Computed values

| compound | space group | case | theory | ΔE$_{sub}$ [eV] |
|---|---|---|---|---|
| Cu$_2$InAlS$_4$ | I$\bar{4}$2m, No. 121 | Pb-for-Cu substitution, 1 of 8 replaced | PET-OMAD-S (machine-learned potential) | 1.58 |
| V3P | Pm-3n | Cl substituting for P, 1 in 8 | r²SCAN+SOC | 4.10 |
| Ti$_5$Te$_4$ | I4/m, No. 87 | Zr-for-Ti substitution (7-fold site), 1 of 15 replaced | GGA-PBEsol | -0.12 |
| TiIr$_3$ | P6$_3$/mmc, No. 194 | Mo-for-Ti substitution, 1 of 6 replaced | PET-OMat-S (machine-learned potential) | 0.88 |